| Compound | Symmetry | Functional | Result |
|---|---|---|---|
| C21H15NS | P-1 | r2SCAN+rVV10 | avg. Bader vol. (C) 10.9 Å³; avg. Bader vol. (H) 6.7 Å³; avg. Bader vol. (N) 15.8 Å³; avg. Bader vol. (S) 25.0 Å³ |
| distrontium cuprate | Immm, No. 71 | r2SCAN meta-GGA | avg. Bader vol. (Sr) 16.2 Å³; avg. Bader vol. (Cu) 12.1 Å³; avg. Bader vol. (O) 14.1 Å³ |
| Br5Cs2SU | I4mm, No. 107 | r2SCAN+U | avg. Bader vol. (Cs) 40.0 Å³; avg. Bader vol. (U) 18.8 Å³; avg. Bader vol. (S) 38.3 Å³; avg. Bader vol. (Br) 40.2 Å³ |
| Zr3TiTe4 | Pmn21 | r2SCAN meta-GGA | avg. Bader vol. (Zr) 17.0 Å³; avg. Bader vol. (Ti) 13.8 Å³; avg. Bader vol. (Te) 32.3 Å³ |